{"formula": "homogeneous gas reaction in which WOCl4 and AlH3 swap ligands to yield WH(O)Cl3 and AlH2Cl", "xc": "PBE0-D3(BJ)//ωB97X-D3(BJ)", "remark": "not checked against measurements", "Δ_rH(298 K) [kJ/mol]": -84.8}
{"formula": "Ru", "sg": "P6_3/mmc, no. 194", "case": "H hopping between interstitial positions, at the top of the highest barrier on the 3D diffusion pathway, 3 Ru neighboring H", "xc": "r2SCAN meta-GGA", "net Bader charge of hydrogen [e]": -0.22, "V_Bader(H) [Å^3]": 2.4}
{"formula": "amorphous SiO2 with a surface OH density of 4.1 nm⁻²", "case": "Si atom (in a molecule with no bond to the surface; bonded to 3 O and C) of intact adsorbed Si(nPr)(OMe)3, at a coverage of 0.69/nm²", "xc": "HSE06 ΔSCF on r²SCAN+rVV10 geometries", "remark": "its lab check passed, but had no case like this; one small patch, and a learned potential made the glass; the surface is metastable, as it has a lower form", "Si 2p3/2 BE (vs. E_vac of the adsorbate-free surface, one-point calibration to experiment) [eV]": 107.50, "ΔBE(Si 2p3/2) vs. the substrate peak [eV]": -1.42}
{"formula": "H/Ge(100)-(2×1) at 1 ML coverage (one H on each dimerized Ge)", "case": "band of the Ge-H stretch of GeH bonded to three Ge (one mode per cell) at the reacting site after the step Ge-H* + HfCl4 → Ge-HfCl3* + HCl, 1.3 nm² surface cell", "xc": "DFT (PBEsol)", "remark": "not checked against measurements; the product may have lower forms", "IR band intensity per simulation cell (electric field along the surface normal) [km/mol]": 14}
{"formula": "baddeleyite-type HfO2", "case": "(H_i–Nb_Hf) defect complex, charge +1, C1 symmetry, local vibrational mode: the highest of 2, mainly a stretch of O-H", "xc": "HSE06 at r²SCAN's lattice", "ω_harm [cm⁻¹]": 3526}
{"formula": "am-Ga2O3", "case": "O atom (bonded to 3 Ga at 1.91 to 1.95 Å), quenched sample no. 3, free of defects", "xc": "r2SCAN meta-GGA", "remark": "such values missed their lab check; a learned potential made the glass; the sign means little, as η is near 1", "¹⁷O quadrupolar coupling constant C_Q [MHz]": 4.08, "asymmetry parameter of the nuclear quadrupole interaction": 0.93}
{"formula": "gas-phase reaction of Pd(OH) with a free electron to produce Pd and the OH⁻ anion", "xc": "B2GP-PLYP-D3(BJ)//ωB97X-D3(BJ)", "remark": "not checked against measurements", "0 K thermochemical limit for the reaction [eV]": 0.47}
{"formula": "amorphous InGaZnO4 of low density (4.75 g/cm³)", "case": "O atom (bonded to 2 In and 1 Zn at 1.89 to 2.07 Å), defect-free, quenched sample 7", "xc": "r²SCAN with semicore states", "remark": "such values missed their lab check; a learned potential made the glass", "¹⁷O quadrupolar coupling constant C_Q [MHz]": 5.26}
{"formula": "gaseous In(NCO)", "case": "name: (isocyanato)indium", "xc": "PBE0-D3(BJ)//ωB97X-D3(BJ)", "remark": "not checked against measurements", "vertical ionisation energy (VIE) [eV]": 9.46, "first adiabatic ionization energy [eV]": 9.31, "electron affinity (vertical) [eV]": 0.57, "adiabatic electron affinity [eV]": 0.67, "vertical detachment energy (VDE) of the anion [eV]": 0.77}
{"formula": "free pair of neutral zinc atoms", "case": "lowest electronic state found, relative to the separated-atom limit", "xc": "scalar-relativistic ωB97M-V", "remark": "not checked against measurements", "interaction energy at a separation of 1.2 Å [eV]": 40.46, "interaction energy at a separation of 1.3 Å [eV]": 26.38, "interaction energy at a separation of 1.4 Å [eV]": 17.51, "interaction energy at a separation of 1.5 Å [eV]": 11.74, "interaction energy at a separation of 1.6 Å [eV]": 7.970, "interaction energy at a separation of 1.8 Å [eV]": 3.776}
{"formula": "self-standing TiO2(001) film of 6 cationic layers derived from the bulk brookite structure", "case": "Miller indices referred to a 9.2 × 5.4 × 5.1 Å cell, 2 HCl adsorbed per 50 Å² surface cell on each side", "xc": "r²SCAN on r²SCAN+rVV10 geometries", "remark": "not checked against measurements; sensitive to the arrangement of H", "abs. face-to-face vacuum-level offset [eV]": 0.00}
{"formula": "B at the Σ3 STGB (boundary plane (111), tilt axis [1-10]) in bcc W", "case": "interstitially segregated, 1.44 solute atoms per square nanometre", "xc": "LAK + Landauer transport", "remark": "the same calculation in r2SCAN missed its lab check on pure metals' clean boundaries; may not be converged", "segregation-induced change in GB specific resistance [fΩ m²]": -0.060, "specific resistance [fΩ m²]": 1.62, "mean reflection coefficient for electrons [%]": 54.4, "ballistic Landauer conductance per unit area [×10¹⁵ S/m²]": 0.3363}